Compound & Symmetry & Case & Theory & Result \\
\hline
ordered ZnS0.5Se0.5 & P6_3mc & - & DFT-PBEsol & calculated density 4.826 g/cm^3; average nearest-neighbour interatomic distance 2.353 Å \\
InAlO3 & R3c & - & DFT-PBE & harmonic mean of the directional hole effective masses 2.898 mₑ \\
ZrS2 & - & 2D form, uniaxial ε = -1.5% along the shortest lattice translation & GFN1-xTB (tight binding) & lowest Γ-point phonon frequency excluding acoustic modes (imaginary reported as negative) 164.2 cm⁻¹ \\
MgCdZn4O6 & Cm & - & MACE-MPA-0 (machine-learned potential) & lowest Γ-point phonon frequency excluding acoustic modes (imaginary reported as negative) 58.53 cm⁻¹ \\